First-principles data

Formula & System & Functional & Remark & Result \\
\hline
reaction Ru(CH2CHCH2)2(cod)* → Ru(CH2CHCH2)(CH2CHCH)(cod)* + H* on Ru(0001) precovered with 7.5 CO per nm² & 1.59 nm² cell, cod: 1,5-cyclooctadiene & optB88-vdW//rev-vdW-DF2 & the same calculation in rev-vdW-DF2 missed its lab check on clean surfaces' barriers; any barrier to entering the layer is left out & transition-state level on the energy profile, with the gas-phase reactant as zero -0.96 eV \\
gallium-doped Hf$_{0.25}$Zr$_{0.75}$O$_2$, monoclinic P21/c polymorph, 12.5% cation-site substitution, 3.12% of O sites vacant as compensation & stress-free, Zr$_{21}$Hf$_7$Ga$_4$O$_{62}$ SQS supercell, one configuration & LDA & not checked against measurements; the polar phase is strongly distorted & relative energy (polar Pca2_1 phase = 0) -36.4 meV per formula unit \\